Calculated properties

We ran r2SCAN on Zr4Pt2O (I4/mmm) and found that its mean Bader basin volume (Zr) is 14.3 Å³, its mean Bader basin volume (Pt) is 31.2 Å³ and its mean Bader basin volume (O) is 10.4 Å³.

We ran r²SCAN with spin–orbit coupling on PbSb2O6-type SrSb2O6 and found that its valence spin splitting is 0.00 meV, its valence spin splitting coefficient α is 0.00 eV Å, its conduction spin splitting is 0.00 meV and its conduction spin splitting coefficient α is 0.00 eV Å.